Calculated properties

We ran HSE06 on r2SCAN geometries on an In atom (bonded to 5 O; 3.95 Å from the defect) at interstitial H (charge +1; as a hydroxyl; nearest metals Zn at 2.5 Å, In at 2.6 Å, In at 2.7 Å, In at 3.1 Å and Zn at 3.1 Å) in amorphous In-Zn oxide (In:Zn = 2:1) (remark: such values missed their lab check, which had only other elements; a learned potential made the glass; includes a lasting rearrangement of the glass) and found that its QCC C_Q for In-115 is 265 MHz.
When an O atom (bonded to 2 In and 2 Ga at 1.88 to 2.25 Å) in a-In–Ga–Zn–O with cation ratio In:Ga:Zn = 2:1:2 (defect-free, quenched sample 7) is calculated with LAK on r2SCAN geometries (remark: such values missed their lab check; a learned potential made the glass), the ¹⁷O QCC (C_Q) is -1.93 MHz.
When a free-standing (001) film of 6 cation layers cut from monoclinic (P21/c) HfO2 (2×1 cell, bare, doped with 1 La for Hf and 1 F for O per 53 Å² cell, dopants in the second cation layer) is calculated with PBEsol on r2SCAN+rVV10 geometries (remark: the same calculation in r2SCAN+rVV10 missed its lab check; includes a lasting rearrangement of the host), the E_seg vs. slab center (negative favors segregation) is -0.538 eV per La.
We ran DFT (r2SCAN) on Sn diffusion along the coincidence interface of Cu(111) with Ta-terminated trigonal Ta2N(0001) (matched at 13:9 surface cells, rotated by 13.9°, Ta2N strained by -1.2% and -1.2%) (remark: this method missed its lab check; an idealized interface) and found that its [-101] diffusion activation energy, migration plus any defect formation is 1.54 eV, its [1-21] diffusion activation energy, migration plus any defect formation is 1.54 eV, its activation energy in the easiest direction minus the bulk value is -0.14 eV and its minimum Qgb plus segregation energy, relative to lattice diffusion is -0.43 eV.
When the surface reaction AlH(CH3)2(a) → AlH(CH3)(a) + CH3(a) on Al-terminated Al3Ta(110) with Cl preadsorbed at 8.6 atoms nm⁻² (1.4 nm² cell) is calculated with optB88-vdW//rev-vdW-DF2 (remark: this method puts whole depositions too far uphill; the surface itself rearranges; the layer rearranges into a lower form than its reference; an adsorbed state may be short-lived; the layer has a lower arrangement that the search missed; may include a further rebuilding of the surface), the ΔEr (each adsorbed species calculated separately) is 0.60 eV.
We ran ωB97M-V/C-PCM//B3LYP-D4 on hydrolysis of the In–As bond in the InAs cluster model In(OH)2(H2O)-AsH2 by H2O in aqueous solution (4 further explicit waters, in pure water, hydrolysis) (remark: this method missed its lab check; the metal has fewer neighbors than in many solids, so may react far more easily than its film; the metal may hold too few waters; ωB97M-V's barriers on metals are below measured ones) and found that its Gibbs free energy of activation ΔG‡ at 25 °C for the greatest climb from the reactants or any previously reached minimum is 119.4 kJ mol⁻¹ and its common logarithm of the transition-state theory (TST) rate per bond per second in pure water at 25 °C is -8.1.
We ran optB88-vdW//rev-vdW-DF2 on the reaction RuCl4* → RuCl3* + Cl* on Ru(0001) precovered with 7.9 NH per nm² (1.02 nm² cell) (remark: the same calculation in rev-vdW-DF2 missed its lab check on clean surfaces' barriers; no saddle, and the path may rise further) and found that its Ea along the proposed path (from the adsorbed reactant) is 0.28 eV and its apparent barrier along the proposed path, referenced to the gas-phase reactant is -4.39 eV.
When a single Co adatom on Mo(110) with Ag in a quarter of its top layer is calculated with r2SCAN+rVV10 (remark: functionals disagree on its spin; the added element's arrangement is assumed), the minimum adatom–Mo distance at the TS of the lowest-barrier hop is 2.34 Å, the perpendicular height at the transition state for the most favourable hop, referenced to the clean surface's highest atom is 1.62 Å, the Bader charge at the transition state for the most favourable hop is 0.04 e and the absolute Hirshfeld spin moment of the adatom at the saddle point of the easiest hop is 2.17 μ_B.
We ran ωB97M-V on a saddle from the learned potential OrbMol-v2 on the homogeneous gas reaction CrO2Cl2 + SiCl2 → CrO2(SiCl3)Cl (bond insertion) (remark: not checked against measurements; DFT didn't confirm this saddle) and found that its Eel(TS) − ΣE_el(isolated reactants) for the singlet path is 6.1 kJ mol⁻¹.
When the reaction O-SiMe2(OMe)* + O3 → O-SiMe(OMe)(OOOMe)* (oxidant's insertion; following O-H* + SiMe2(OMe)2 → O-SiMe2(OMe)* + MeOH; the grafted Si is bonded to one O of the surface) on OH-terminated α-cristobalite SiO2(101), 4.9 single SiOH/nm² (1.63 nm² cell) is calculated with transition-state theory on ωB97M-V//r2SCAN+rVV10 (remark: not checked against measurements; a lower path may exist; one determinant describes ozone poorly), the log10 of the rate in s⁻¹ per unoccupied site for gas-phase reactant at 1 Torr crossing the barrier at 100 °C is -13.8, the log10 of the rate in s⁻¹ per unoccupied site for gas-phase reactant at 1 Torr crossing the barrier at 200 °C is -10.5, the log10 of the rate in s⁻¹ per unoccupied site for gas-phase reactant at 1 Torr crossing the barrier at 300 °C is -8.3, the log10 of the rate in s⁻¹ per unoccupied site for gas-phase reactant at 1 Torr crossing the barrier at 400 °C is -6.7, the common logarithm of the rate constant in s⁻¹ for the adsorbed reactant to cross the barrier at 100 °C is -6.6 and the common logarithm of the rate constant in s⁻¹ for the adsorbed reactant to cross the barrier at 200 °C is -2.7.
When the elementary step Cu(dmap)2* → Cu(CH3N(CH3)CH2CH(CH2)O)(dmap)* + H* over Al-terminated θ-phase CuAl2(001) carrying 2.7 CH3CH(CH2)CH3 nm⁻² (1.83 nm² cell, dmap: 1-dimethylamino-2-propoxide) is calculated with harmonic transition-state theory on RPBE//rev-vdW-DF2 (remark: the surface itself rearranges; the layer rearranges into a higher form than its reference, and a lower one may exist; the search may have missed a lower arrangement of the layer; any barrier to entering the layer is left out; may be too fast, as any rise to the separated fragments isn't counted), the log10 of the reactive sticking coefficient at 300 °C, neglecting site blocking by the layer is -22.7.
When an O atom (bonded to 2 Ga and 1 Zn at 1.83 to 2.01 Å) (the higher in coupling of 2 such) in amorphous Ga-Zn oxide (Ga:Zn = 2:1) (defect-free, quenched sample 8) is calculated with LAK on r2SCAN geometries (remark: such values missed their lab check; a learned potential made the glass), the ¹⁷O QCC (C_Q) is 5.48 MHz.
We ran harmonic transition-state theory on r2SCAN+rVV10//rev-vdW-DF2 on the reaction CH3OH* → CH3* + OH* on Rh(111) precovered with 1.3 hfac per nm² (1.57 nm² cell, hfac: hexafluoroacetylacetonate) (remark: the same calculation in rev-vdW-DF2 missed its lab check on clean surfaces' barriers; the barrier may be too high, as the path starts above the reactants' lowest state; the slab's lower magnetic state isn't used) and found that its log₁₀ of the forward rate constant kf (s⁻¹) at 200 °C is -9.6, its log₁₀ of the forward rate constant kf (s⁻¹) at 300 °C is -5.5, its log₁₀ of the forward rate constant kf (s⁻¹) at 400 °C is -2.6, its log10 of the backward rate constant in site⁻¹ s⁻¹ at 300 °C and unit coverages is -7.9 and its log10 of the reactive sticking coefficient at 300 °C, neglecting site blocking by the layer is -11.3.
When Ge on Y's site next to a vacancy of O in cubic Y2O3 (Ia-3) (charge -1, on the Y site with 6 O at 2.25 to 2.33 Å, atom: Y with 5 O at 2.13 to 2.38 Å, 2.4 Å from the defect) is calculated with PBEsol ΔSCF on r2SCAN geometries (remark: such values missed their lab check, which had only other elements), the Y 3d binding energy shift with respect to the corresponding site in the pristine bulk is -0.37 eV and the Y 3d binding energy minus its site-averaged value in the defect-free lattice is -0.40 eV.
When a 3C-SiC crystal (F-43m) with 3.0×10²¹ lead atoms per cubic centimeter incorporated on 6.25% of its carbon sites (periodic array of neutral dopants, at the undoped r2SCAN lattice, no spin-orbit coupling) is calculated with HSE06 on r2SCAN geometries (remark: not checked against measurements), the calculated host Eg without dopants is 2.223 eV.
We ran r2SCAN ΔSCF on a Cl atom occupying an O lattice site complexed with a La atom occupying a Zr lattice site (ClO–LaZr) in monoclinic zirconium oxide (charge +2, on the O site with 3 Zr at 2.05 to 2.16 Å, atom: Cl with 2 O at 1.81 to 2.05 Å, 3 Zr at 2.51 to 3.23 Å and 1 La at 2.85 Å, part of the defect) (remark: such values missed their lab check, which had only other elements) and found that its Cl 2p core-level shift with respect to Cl_O in the +1 charge state is 2.02 eV, its Cl 2p initial-state CLS vs. Cl_O (q = +1) is 2.53 eV and its final-state contribution to the Cl 2p core-level shift relative to Cl on the O site in charge state +1 is -0.51 eV.
We ran RPBE//rev-vdW-DF2 on the reaction Al(CH2CHCH2)(N(CH3)2)* → Al(N(CH3)2)* + CH2CHCH2* on Al-terminated Ni2Al3(10-11) (remark: the barrier may be too low, as DFT didn't follow the whole path) and found that its barrier height from the adsorbed reactant to the transition state is 0.91 eV.
When SiH3Cl/Si-terminated Mo3Si(110) with an Br precoverage of 7.4 nm⁻² (1.35 nm² cell) is calculated with rev-vdW-DF2 (remark: a rough estimate, and no saddle), the energy barrier for the molecule to penetrate the adlayer, relative to the gas phase is 0.62 eV.
When a Ge atom occupying a Zn lattice site (GeZn) in zinc-blende ZnTe (net spin 1 μB at charge +1 and 0 μB at charge 0) is calculated with DD-r2SCAN, the (+1/0) level relative to the valence band maximum is 0.93 eV and the (+1/0) level's depth below the conduction band minimum is 1.56 eV.
When the reaction TaCp2* → Ta(Cp)* + (Cp)* on N-terminated ε-TaN(10-11) is calculated with harmonic transition-state theory on r2SCAN+rVV10//rev-vdW-DF2 (remark: the same calculation in rev-vdW-DF2 missed its lab check on barriers; only an estimate, as no saddle converged), the log₁₀ of the forward rate constant kf (s⁻¹) at 200 °C is 2.5, the log₁₀ of the forward rate constant kf (s⁻¹) at 300 °C is 4.3, the log₁₀ of the forward rate constant kf (s⁻¹) at 400 °C is 5.7 and the log10 of the backward rate constant in site⁻¹ s⁻¹ at 300 °C and unit coverages is 0.6.
We ran r2SCAN+rVV10//rev-vdW-DF2 on IrF* + H* → Ir* + HF* on Ir(100) (remark: this method puts whole depositions too far uphill) and found that its ΔEr (each adsorbed species calculated separately) is 1.70 eV.
When a Rh atom occupying a Zr lattice site (RhZr) in ordered Hf0.5Zr0.5O2 (P2_1) (an ordered alloy) is calculated with DD-RSH-CAM, the distance between Rh and its nearest neighbor O in the -3 charge state is 2.00 Å, the off-center displacement of Rh (charge state -3) is 0.96 Å, the distance between Rh and its nearest neighbor O in the -5 charge state is 2.04 Å and the off-center displacement of Rh (charge state -5) is 1.26 Å.
We ran hybrid DFT (HSE06) on a Fe atom occupying a Ga lattice site complexed with a Zn atom occupying a Ga lattice site (FeGa–ZnGa) in β-gallia (C2/m) (charge -1, spin 5/2, on the Ga site with 4 O at a mean 1.84 Å and the Ga site with 6 O at a mean 2.00 Å, about C1 symmetry) and found that its total spin-up minus spin-down population of the Fe atoms is 4.29 electrons, its total spin-up minus spin-down population of the Ga atoms is 0.03 electrons, its total spin-up minus spin-down population of the O atoms is 0.68 electrons and its total spin-up minus spin-down population of the Zn atoms is 0.01 electrons.
When the reaction GeCl2(g) + Cl* → GeCl3* (insertion in a surface bond) at a surface Ge atom on Cl-covered Ge(110) (1.36 nm² cell) is calculated with ωB97M-V//r2SCAN+rVV10 with a CCSD(T) cluster correction (remark: not checked against measurements; includes the strain of a crowded layer), the ΔE‡ (from the adsorbed state) is 1.29 eV, the energy of the transition state above the separated reactants is 0.85 eV, the reverse activation barrier Ea(rev) is 0.28 eV and the effective energy barrier (largest climb from any state to any later state on the path) is 1.29 eV.